Relaxed structures from a DFT study of a Si vacancy near the interface of SiO2 on 4H-SiC(1-100)

They can include metastable forms and reference structures, such as a clean host or a free molecule. Learned potentials proposed many of the starting structures, and made any amorphous part.

A periodic cell (C80H4O69Si111, charge -1, net moment 1 μB), relaxed in r2SCAN:
264
Lattice="12.3112 0 0 0 10.0772 0 -0.1149 0.7693 25.09" pbc="T T T"
O 8.882 2.025 0.126
Si 7.615 5.151 0.218
Si 4.516 5.311 0.175
C 7.756 7.058 0.234
C 4.6 7.227 0.175
H 3.06 10.041 0.21
Si 1.466 5.299 0.326
C 1.486 7.196 0.259
Si 10.728 5.133 0.365
C 10.738 7.037 0.389
C 6.031 4.64 1.049
Si 3.018 2.781 1.122
Si 6.179 7.77 1.096
Si 12.297 2.645 1.183
C 12.29 4.535 1.184
C 9.147 4.563 1.159
C 3.023 4.683 1.182
Si 9.202 7.726 1.246
Si 3.057 7.772 1.154
Si 12.272 7.756 1.209
C 3.071 9.635 1.229
C 12.203 9.629 1.237
Si 6.079 2.767 1.331
C 6.361 9.67 1.342
C 9.021 9.621 1.378
Si 9.174 2.743 1.575
C 1.529 2.088 2.037
C 4.483 2.097 2.025
Si 1.501 0.198 2.065
Si 4.638 0.213 2.077
C 10.817 2.05 2.12
Si 10.686 0.174 2.166
C 7.683 9.811 2.165
Si 6.11 5.216 2.874
Si 9.184 5.204 2.935
C 3.057 7.129 2.932
C 6.143 7.108 2.876
Si 3.049 5.24 2.95
Si 12.282 5.186 2.961
C 9.227 7.085 2.982
C 12.291 7.087 2.961
Si 7.713 2.703 3.471
C 7.679 9.595 3.694
Si 1.525 2.695 3.824
Si 4.585 2.693 3.797
C 1.517 4.584 3.848
C 4.586 4.587 3.805
C 7.641 4.599 3.768
C 10.736 4.567 3.831
Si 1.519 7.737 3.834
Si 4.608 7.742 3.794
Si 7.671 7.7 3.812
C 1.508 9.625 3.837
C 4.593 9.624 3.829
Si 10.754 2.672 3.873
Si 10.757 7.715 3.858
C 10.754 9.595 3.894
Si 6.159 0.182 4.641
C 6.176 2.058 4.592
Si -0.019 0.174 4.74
Si 3.056 0.176 4.709
Si 9.196 0.177 4.695
C 9.205 2.045 4.71
C -0.002 2.067 4.737
C 3.054 2.069 4.712
Si 1.514 5.209 5.619
Si 4.599 5.207 5.575
Si 7.667 5.182 5.552
Si 10.744 5.2 5.601
C 1.519 7.104 5.618
C 4.604 7.104 5.579
C 7.677 7.085 5.59
C 10.758 7.091 5.626
Si 6.168 2.672 6.382
C 6.133 4.563 6.447
C 6.16 9.612 6.439
Si -0.021 2.687 6.496
Si 3.057 2.688 6.47
Si 9.21 2.67 6.455
C 3.062 4.579 6.498
C 9.209 4.566 6.475
C 12.279 4.577 6.508
Si -0.023 7.724 6.509
Si 3.068 7.725 6.484
Si 6.148 7.725 6.458
Si 9.211 7.718 6.484
C -0.02 9.61 6.511
C 3.055 9.613 6.486
C 9.205 9.602 6.479
C 4.621 2.06 7.296
C 7.674 2.055 7.341
Si 4.614 10.243 7.324
C 1.513 2.062 7.371
C 10.757 2.069 7.398
Si 1.517 10.246 7.379
Si 7.68 10.243 7.35
Si 10.748 10.249 7.378
Si 6.135 5.199 8.213
Si 9.215 5.203 8.249
C 6.154 7.096 8.236
Si 3.064 5.205 8.277
Si 12.271 5.207 8.283
C -0.028 7.1 8.298
C 3.07 7.1 8.275
C 9.219 7.098 8.268
Si 1.5 2.68 9.129
Si 4.616 2.685 9.053
Si 7.673 2.687 9.101
C 7.664 4.575 9.091
Si 4.635 7.714 9.133
Si 7.684 7.728 9.143
C 4.614 9.599 9.106
C 7.689 9.614 9.135
Si 10.759 2.693 9.177
C 1.5 4.571 9.155
C 4.621 4.575 9.159
C 10.735 4.586 9.211
Si 1.523 7.726 9.155
Si 10.736 7.73 9.18
C 1.512 9.612 9.161
C 10.76 9.619 9.168
C 3.074 2.031 9.905
C 6.122 2.052 9.953
C 9.203 2.062 10.018
Si 3.077 10.211 9.996
Si 6.141 10.246 9.982
Si 9.222 10.256 10.037
C -0.005 2.081 10.111
Si -0.018 10.254 10.076
Si 7.656 5.217 10.834
Si 1.494 5.22 10.916
C 1.528 7.11 10.938
C 4.674 7.098 10.927
C 7.689 7.116 10.936
Si 4.659 5.203 10.969
Si 10.726 5.241 11.012
C 10.719 7.134 10.997
Si 3.052 2.684 11.601
Si 6.078 2.661 11.701
C 3.046 4.572 11.743
Si 9.217 2.671 11.785
C 9.129 4.547 11.771
Si -0.022 7.748 11.81
Si 3.121 7.682 11.773
Si 6.183 7.786 11.827
C 3.087 9.554 11.788
C 6.147 9.661 11.757
C 9.228 9.678 11.835
Si -0.006 2.739 11.922
C 6.216 4.534 11.852
C -0.037 4.634 11.928
Si 9.182 7.8 11.875
C -0.013 9.611 11.88
C 1.624 2.035 12.641
C 4.529 2.075 12.588
C 7.612 2.104 12.626
Si 4.603 10.262 12.646
C 10.742 2.074 12.713
Si 1.577 10.207 12.676
Si 7.657 10.317 12.664
Si 10.767 10.279 12.785
O 8.705 4.932 13.145
O 3.291 6.913 13.234
O -0.062 7.092 13.317
Si 2.999 5.321 13.446
Si 7.16 4.435 13.513
O 6.389 7.488 13.463
O 8.979 7.554 13.514
Si 0.089 5.492 13.609
H 10.669 2.465 13.737
O 2.135 2.502 13.946
O 7.316 2.823 13.883
Si 3.778 2.761 14.117
H 4.636 9.809 14.053
O 1.571 5.231 14.193
O 1.726 9.703 14.212
O 7.616 9.717 14.186
O 4.013 4.39 14.324
Si 7.66 8.088 14.335
O 10.824 9.824 14.365
O 11.387 5.08 14.799
O 6.653 5.115 14.857
O 4.21 2.077 15.492
Si 1.761 9.004 15.662
O 2.789 7.743 15.756
O 7.651 7.827 15.936
Si 11.188 9.423 15.895
O 0.236 8.531 15.973
Si 11.33 4.699 16.368
Si 6.111 5.172 16.373
O 5.08 6.424 16.444
O 11.002 3.116 16.48
O 9.955 8.694 16.613
O 2.284 10.117 16.735
O 11.517 0.636 16.796
Si 3.994 7.539 16.836
Si 4.195 2.852 16.914
O 5.483 3.801 16.961
O 2.948 3.869 17.085
O 0.447 4.948 17.133
O 10.123 5.49 17.078
O 4.627 9.043 17.09
Si 8.501 8.376 17.245
O 7.421 5.288 17.265
Si 11.689 2.049 17.485
O 0.928 2.444 17.726
Si 3.587 10.167 17.713
Si 1.53 3.947 17.838
O 4.171 1.589 17.936
Si 8.799 5.56 18.01
O 7.78 9.668 17.966
O 3.278 7.115 18.233
O 8.668 7.167 18.35
O 11.025 2.144 18.946
O 8.903 4.391 19.144
O 3.174 9.615 19.18
O 1.809 4.367 19.37
Si 8.016 10.24 19.507
Si 3.331 8.041 19.568
O 9.586 9.819 19.641
O 7.891 1.827 19.781
O 4.802 7.82 20.182
Si 8.552 3.294 20.323
O 11.683 8.203 20.387
Si 11.269 2.197 20.55
O 2.07 7.638 20.464
O 7.001 9.363 20.471
Si 10.655 9.415 20.784
Si 1.204 4.376 20.872
O 0.197 3.118 21.005
O 11.512 0.687 21.089
O 9.899 2.845 21.109
O 0.379 5.77 21.052
Si 0.605 7.377 21.091
Si 6.084 8.145 21.113
O 6.885 6.745 21.315
O 7.765 4.243 21.415
O 2.431 4.183 21.939
O 9.656 9.031 21.982
Si 7.784 5.694 22.187
O 9.226 6.476 22.339
O 5.455 8.525 22.542
O 0.65 7.912 22.596
Si 9.359 7.927 23.098
O 2.914 9.093 23.181
Si 2.729 4.537 23.498
O 4.069 5.464 23.744
O 7.324 5.467 23.729
Si 1.382 8.834 23.687
Si 4.455 9.022 23.695
O 0.647 10.305 23.703
O 7.619 0.917 23.927
O 1.433 5.437 23.907
O 7.983 8.251 23.932
H 10.677 5.495 24.04
O 4.956 10.558 23.978
O 10.362 0.947 24.098
O 10.648 8.144 24.062
Si 11.912 1.05 24.637
O 2.849 3.28 24.554
Si 6.215 1.169 24.736
Si 8.937 1.224 24.832
O -0.108 2.663 24.782
O 6.004 2.764 24.93

A periodic cell (C80H4O69Si111), relaxed in r2SCAN:
264
Lattice="12.3112 0 0 0 10.0772 0 -0.1149 0.7693 25.09" pbc="T T T"
O 8.842 2.042 0.115
Si 7.634 5.149 0.207
Si 4.516 5.269 0.182
C 7.752 7.052 0.228
C 4.595 7.177 0.175
H 3.049 10.022 0.192
Si 1.468 5.291 0.324
C 1.474 7.185 0.261
Si 10.731 5.143 0.371
C 10.728 7.048 0.391
Si 3.009 2.769 1.12
C 6.073 4.574 1.066
Si 6.168 7.74 1.083
Si 3.048 7.753 1.148
Si 6.026 2.701 1.166
Si 12.284 2.651 1.179
C 12.291 4.537 1.188
C 9.149 4.574 1.171
C 3.029 4.663 1.191
Si 9.187 7.738 1.243
Si 12.266 7.758 1.211
C 3.061 9.621 1.213
C 12.188 9.633 1.238
C 6.337 9.638 1.31
C 8.987 9.653 1.37
Si 9.134 2.766 1.563
C 1.524 2.082 2.039
C 4.518 2.076 2.021
Si 1.493 0.189 2.061
Si 4.628 0.18 2.06
C 10.773 2.064 2.117
C 7.636 9.843 2.133
Si 10.665 0.178 2.162
Si 6.117 5.207 2.894
Si 9.192 5.229 2.946
C 3.055 7.127 2.93
C 6.145 7.094 2.868
Si 3.05 5.239 2.955
Si 12.288 5.195 2.965
C 9.224 7.106 2.982
C 12.289 7.095 2.963
Si 7.806 2.737 3.651
C 7.66 9.624 3.66
Si 1.532 2.7 3.826
Si 4.596 2.701 3.797
C 1.52 4.588 3.85
C 4.591 4.589 3.808
C 7.652 4.617 3.804
C 10.742 4.582 3.836
Si 1.518 7.739 3.837
Si 4.605 7.738 3.794
Si 7.665 7.712 3.806
C 1.507 9.627 3.834
C 4.593 9.624 3.818
Si 10.776 2.69 3.871
Si 10.759 7.726 3.862
C 10.749 9.607 3.889
Si 6.152 0.191 4.636
C 6.193 2.076 4.584
Si -0.018 0.179 4.74
Si 3.056 0.177 4.707
Si 9.191 0.172 4.687
C 0.004 2.074 4.733
C 3.068 2.073 4.702
C 9.229 2.062 4.726
Si 1.516 5.218 5.624
Si 4.599 5.217 5.585
Si 7.667 5.218 5.581
Si 10.75 5.217 5.61
C 1.52 7.113 5.617
C 4.605 7.114 5.577
C 7.677 7.116 5.59
C 10.758 7.105 5.627
Si 6.17 2.692 6.398
C 6.159 9.633 6.431
Si -0.016 2.7 6.499
Si 3.061 2.698 6.47
Si 9.219 2.696 6.487
C -0.029 4.588 6.509
C 3.064 4.588 6.497
C 6.134 4.58 6.454
C 9.213 4.587 6.482
Si -0.021 7.735 6.514
Si 3.068 7.734 6.488
Si 6.145 7.744 6.463
Si 9.214 7.736 6.49
C -0.019 9.622 6.508
C 3.057 9.623 6.481
C 9.204 9.62 6.472
C 4.624 2.073 7.293
C 7.678 2.072 7.344
Si 4.613 10.256 7.327
C 1.517 2.073 7.366
C 10.762 2.082 7.398
Si 1.519 10.256 7.381
Si 7.68 10.258 7.354
Si 10.751 10.26 7.381
Si 6.134 5.216 8.225
C 6.154 7.112 8.235
Si -0.038 5.219 8.29
Si 3.065 5.216 8.283
Si 9.218 5.221 8.262
C -0.027 7.112 8.297
C 3.071 7.111 8.273
C 9.219 7.115 8.268
Si 1.503 2.692 9.131
Si 4.617 2.698 9.059
Si 7.673 2.702 9.113
C 7.665 4.59 9.095
Si 4.634 7.727 9.137
Si 7.684 7.743 9.148
C 4.614 9.612 9.103
C 7.689 9.628 9.133
Si 10.762 2.707 9.186
C 1.502 4.582 9.155
C 4.621 4.587 9.161
C 10.736 4.599 9.213
Si 1.524 7.737 9.159
Si 10.738 7.743 9.186
C 1.513 9.623 9.158
C 10.759 9.632 9.166
C 3.075 2.043 9.904
C 6.123 2.065 9.953
C 9.204 2.075 10.019
Si 3.077 10.222 9.999
Si 6.141 10.259 9.986
Si 9.223 10.268 10.041
C -0.003 2.092 10.109
Si -0.016 10.265 10.08
Si 7.656 5.23 10.842
Si 1.494 5.23 10.922
C 1.529 7.121 10.938
C 4.675 7.109 10.926
C 7.689 7.129 10.935
Si 4.659 5.215 10.976
Si 10.727 5.253 11.021
C 10.72 7.146 10.997
Si 3.053 2.694 11.605
Si 6.078 2.672 11.707
C 3.046 4.583 11.744
Si 9.218 2.682 11.792
C 9.13 4.559 11.775
Si 3.122 7.692 11.775
Si -0.021 7.759 11.813
Si 6.183 7.798 11.829
C 3.088 9.564 11.787
C 6.148 9.671 11.756
C 9.228 9.69 11.834
Si -0.005 2.749 11.927
C 6.216 4.545 11.854
C -0.036 4.645 11.931
Si 9.183 7.813 11.877
C -0.013 9.622 11.879
C 1.624 2.044 12.642
C 4.528 2.085 12.589
C 7.613 2.114 12.629
Si 4.603 10.272 12.649
C 10.743 2.083 12.715
Si 1.578 10.216 12.681
Si 7.657 10.326 12.669
Si 10.768 10.288 12.789
O 8.704 4.941 13.148
O 3.294 6.922 13.232
O 12.248 7.102 13.317
Si 7.16 4.445 13.52
Si 3.001 5.33 13.452
O 6.388 7.495 13.461
O 8.978 7.561 13.512
Si 0.089 5.503 13.617
H 10.672 2.475 13.74
O 2.135 2.514 13.944
O 7.315 2.832 13.883
Si 3.778 2.768 14.122
H 4.638 9.814 14.053
O 1.572 5.242 14.195
O 1.728 9.707 14.212
O 7.615 9.722 14.186
O 4.015 4.396 14.326
Si 7.659 8.092 14.338
O 10.822 9.824 14.363
O 11.386 5.088 14.803
O 6.648 5.123 14.86
O 4.21 2.074 15.49
O 2.789 7.74 15.747
Si 1.759 9 15.662
O 7.649 7.824 15.935
Si 11.186 9.418 15.894
O 0.234 8.524 15.964
Si 11.334 4.695 16.371
Si 6.11 5.166 16.381
O 11.01 3.111 16.472
O 5.074 6.414 16.457
O 9.952 8.69 16.611
O 2.281 10.107 16.741
O 11.52 0.629 16.793
Si 3.985 7.53 16.836
Si 4.2 2.843 16.917
O 5.489 3.79 16.961
O 2.954 3.863 17.085
O 0.452 4.943 17.133
O 10.128 5.478 17.091
O 4.622 9.031 17.097
Si 8.5 8.367 17.246
O 7.424 5.28 17.265
Si 11.694 2.043 17.478
O 0.931 2.437 17.724
Si 3.584 10.157 17.717
Si 1.534 3.939 17.833
O 4.172 1.579 17.937
Si 8.799 5.551 18.014
O 7.772 9.655 17.969
O 3.252 7.108 18.226
O 8.668 7.159 18.352
O 11.026 2.136 18.94
O 8.895 4.383 19.154
O 3.175 9.605 19.188
O 1.814 4.356 19.369
Si 8.01 10.224 19.506
Si 3.324 8.028 19.562
O 9.581 9.805 19.639
O 7.887 1.809 19.788
O 4.803 7.792 20.161
Si 8.555 3.274 20.322
O 11.681 8.184 20.379
Si 11.273 2.181 20.541
O 2.074 7.63 20.48
O 6.999 9.341 20.478
Si 10.657 9.401 20.772
Si 1.204 4.358 20.865
O 0.2 3.1 21.007
O 11.517 0.67 21.082
O 9.902 2.825 21.108
O 0.383 5.753 21.057
Si 0.602 7.36 21.084
Si 6.086 8.108 21.088
O 6.901 6.714 21.293
O 7.776 4.215 21.433
O 2.432 4.16 21.94
O 9.663 9.023 21.981
Si 7.793 5.673 22.177
O 9.23 6.463 22.354
O 5.448 8.436 22.533
O 0.621 7.893 22.597
Si 9.359 7.922 23.091
O 2.899 9.038 23.176
Si 2.731 4.509 23.491
O 7.326 5.457 23.73
Si 1.362 8.811 23.678
Si 4.442 8.944 23.666
O 0.644 10.293 23.709
O 4.089 5.413 23.759
O 7.619 0.902 23.901
O 1.449 5.425 23.913
O 7.979 8.246 23.931
O 4.943 10.483 23.934
H 10.664 5.496 24.049
O 10.354 0.964 24.104
O 10.64 8.15 24.069
Si 11.909 1.05 24.632
O 2.845 3.256 24.562
Si 6.195 1.094 24.676
Si 8.921 1.238 24.817
O -0.112 2.663 24.786
O 5.934 2.704 24.808

A periodic cell (C80H4O69Si111, charge +2), relaxed in r2SCAN:
264
Lattice="12.3112 0 0 0 10.0772 0 -0.1149 0.7693 25.09" pbc="T T T"
Si 7.625 5.176 0.164
Si 4.536 5.303 0.178
C 7.764 7.079 0.191
C 4.64 7.235 0.188
H 3.068 10.049 0.179
Si 1.483 5.323 0.309
C 1.492 7.215 0.252
Si 10.74 5.18 0.353
C 10.713 7.094 0.389
Si 6.075 2.697 1.11
Si 12.304 2.678 1.142
Si 3.022 2.812 1.103
C 9.138 4.544 1.129
C 6.092 4.581 1.055
Si 3.068 7.786 1.139
Si 6.225 7.814 1.054
Si 9.215 2.701 1.195
C 12.297 4.565 1.168
C 3.04 4.703 1.185
Si 9.159 7.81 1.204
Si 12.275 7.784 1.193
C 3.088 9.657 1.206
C 12.196 9.662 1.21
C 6.385 9.776 1.22
C 8.981 9.784 1.236
C 7.665 0.366 1.636
Si 1.504 0.217 2.042
Si 4.648 0.255 2.028
C 7.646 1.878 1.958
C 1.53 2.108 2.018
C 4.552 2.131 1.996
Si 10.668 0.239 2.099
C 10.748 2.111 2.063
Si 6.119 5.208 2.868
Si 9.177 5.203 2.908
Si 12.286 5.21 2.947
Si 3.046 5.26 2.949
C 3.061 7.15 2.924
C 12.284 7.113 2.948
C 6.17 7.153 2.858
C 9.196 7.143 2.954
Si 7.658 2.619 3.782
Si 1.515 2.717 3.808
Si 4.57 2.716 3.789
Si 10.747 2.711 3.826
C 7.647 4.534 3.763
C 1.513 4.603 3.839
C 4.597 4.607 3.803
C 10.72 4.599 3.813
Si 1.516 7.75 3.832
Si 4.603 7.746 3.792
Si 10.753 7.727 3.845
C 1.504 9.642 3.814
C 4.643 9.634 3.788
C 10.694 9.617 3.837
Si 7.666 7.669 3.855
Si 3.053 0.193 4.705
Si 12.279 0.194 4.727
C 6.13 2.044 4.668
C 9.189 2.044 4.697
C 3.051 2.083 4.689
C 12.279 2.086 4.7
Si 6.105 0.173 4.761
Si 9.233 0.171 4.793
Si 1.506 5.225 5.621
Si 4.587 5.22 5.589
Si 7.66 5.176 5.58
Si 10.739 5.219 5.603
C 1.512 7.12 5.607
C 4.602 7.119 5.571
C 7.668 7.095 5.602
C 10.744 7.111 5.609
Si 3.043 2.704 6.475
Si 6.133 2.689 6.47
Si 9.202 2.691 6.504
Si 12.276 2.706 6.488
C 3.053 4.592 6.492
C 6.121 4.574 6.456
C 9.203 4.578 6.473
C 12.267 4.592 6.495
Si -0.029 7.735 6.512
Si 3.057 7.734 6.491
Si 6.126 7.717 6.496
Si 9.216 7.715 6.514
C 3.053 9.625 6.469
C 6.147 9.607 6.49
C 9.199 9.606 6.517
C 12.275 9.626 6.487
C 4.593 2.067 7.319
C 1.497 2.075 7.351
C 7.664 2.064 7.358
C 10.746 2.077 7.388
Si 1.506 10.259 7.379
Si 4.581 10.253 7.368
Si 7.671 10.252 7.406
Si 10.76 10.26 7.412
Si 6.122 5.207 8.246
C 6.144 7.1 8.249
Si 3.053 5.215 8.291
Si 9.207 5.212 8.277
Si 12.261 5.219 8.291
C 3.062 7.11 8.268
C 9.209 7.105 8.274
C 12.272 7.112 8.288
Si 1.487 2.692 9.136
Si 4.594 2.696 9.091
Si 7.663 2.697 9.143
C 1.489 4.581 9.149
C 7.655 4.582 9.1
C 1.501 9.623 9.149
C 4.599 9.605 9.121
Si 10.75 2.705 9.198
C 4.607 4.583 9.166
C 10.727 4.595 9.21
Si 1.513 7.735 9.163
Si 4.619 7.72 9.156
Si 7.674 7.733 9.17
Si 10.732 7.737 9.199
C 7.679 9.619 9.157
C 10.753 9.627 9.177
C 3.052 2.039 9.912
C 6.108 2.06 9.964
C 9.196 2.069 10.027
Si 3.058 10.22 10.017
Si 6.126 10.254 10.013
C -0.016 2.089 10.106
Si -0.022 10.264 10.095
Si 9.217 10.264 10.066
Si 1.483 5.228 10.928
Si 7.644 5.225 10.859
C 1.517 7.119 10.933
C 4.663 7.104 10.932
C 7.679 7.123 10.943
Si 4.647 5.211 10.995
Si 10.719 5.249 11.031
C 10.71 7.142 10.998
Si 3.036 2.692 11.621
Si 6.064 2.668 11.729
C 3.033 4.58 11.748
Si 9.21 2.677 11.809
C 9.121 4.552 11.78
Si 3.108 7.69 11.784
Si -0.03 7.757 11.819
Si 6.172 7.792 11.845
C 3.073 9.561 11.793
C 6.136 9.665 11.77
C 9.221 9.685 11.847
Si -0.015 2.748 11.938
C 6.205 4.541 11.863
C -0.045 4.643 11.93
Si 9.174 7.808 11.892
C -0.021 9.62 11.883
C 4.513 2.079 12.596
C 7.603 2.107 12.639
C 1.611 2.04 12.652
C 10.736 2.08 12.722
Si 1.567 10.213 12.698
Si 4.588 10.267 12.665
Si 7.647 10.319 12.689
Si 10.762 10.285 12.806
O 8.696 4.938 13.147
O 3.281 6.919 13.234
O 12.239 7.098 13.316
Si 7.154 4.443 13.54
Si 2.989 5.327 13.464
O 6.38 7.482 13.467
O 8.969 7.551 13.517
Si 0.077 5.5 13.627
H 10.669 2.472 13.748
O 2.121 2.518 13.948
O 7.304 2.827 13.889
Si 3.765 2.766 14.138
H 4.619 9.803 14.066
O 1.56 5.237 14.199
O 1.725 9.696 14.22
O 7.605 9.707 14.198
O 4.011 4.394 14.324
Si 7.65 8.077 14.353
O 10.824 9.822 14.372
O 11.367 5.076 14.796
O 6.658 5.122 14.879
O 4.199 2.066 15.497
Si 1.756 8.989 15.675
O 2.787 7.73 15.754
O 7.64 7.802 15.944
Si 11.184 9.407 15.907
O 0.23 8.514 15.967
Si 11.321 4.682 16.368
Si 6.106 5.16 16.401
O 11.006 3.095 16.461
O 5.07 6.407 16.458
O 9.944 8.671 16.601
O 2.275 10.1 16.748
O 11.508 0.612 16.817
Si 3.985 7.523 16.843
Si 4.195 2.836 16.927
O 5.487 3.777 16.961
O 2.953 3.863 17.083
O 0.442 4.936 17.121
O 10.111 5.462 17.081
O 4.617 9.025 17.106
Si 8.499 8.352 17.248
O 7.409 5.274 17.302
Si 11.694 2.037 17.475
O 0.932 2.43 17.713
Si 3.579 10.153 17.724
Si 1.528 3.935 17.821
O 4.164 1.574 17.946
Si 8.799 5.545 18.022
O 7.771 9.646 17.962
O 3.259 7.097 18.237
O 8.675 7.153 18.362
O 11.034 2.157 18.943
O 8.912 4.385 19.173
O 3.168 9.599 19.196
O 1.796 4.356 19.361
Si 8.022 10.225 19.487
Si 3.329 8.025 19.564
O 9.595 9.812 19.619
O 7.895 1.804 19.782
O 4.806 7.801 20.18
Si 8.571 3.259 20.316
O 11.695 8.177 20.355
Si 11.286 2.18 20.539
O 2.092 7.615 20.5
O 7.022 9.343 20.479
Si 10.679 9.4 20.735
Si 1.201 4.36 20.856
O 0.205 3.099 21.034
O 11.54 0.662 21.069
O 9.906 2.796 21.123
O 0.381 5.752 21.074
Si 0.609 7.357 21.07
Si 6.115 8.1 21.061
O 6.933 6.705 21.251
O 7.786 4.189 21.445
O 2.444 4.181 21.93
O 9.684 9.009 21.952
Si 7.798 5.66 22.145
O 9.233 6.446 22.376
O 5.523 8.4 22.547
O 0.613 7.916 22.586
Si 9.38 7.919 23.06
O 2.946 8.981 23.144
Si 2.745 4.546 23.467
Si 1.404 8.807 23.643
Si 4.483 8.93 23.625
O 7.299 5.479 23.705
O 0.772 10.325 23.708
O 7.644 0.969 23.778
O 4.093 5.467 23.759
O 4.955 10.501 23.845
O 1.46 5.451 23.907
O 8.015 8.306 23.922
O 10.472 0.83 23.95
H 10.677 5.544 24.033
O 10.652 8.138 24.061
Si 6.195 1.185 24.498
Si 9.047 1.277 24.54
Si 11.983 1.048 24.576
O 2.867 3.297 24.554
O 5.93 2.774 24.703
O -0.114 2.669 24.761
O 9.112 2.887 24.76
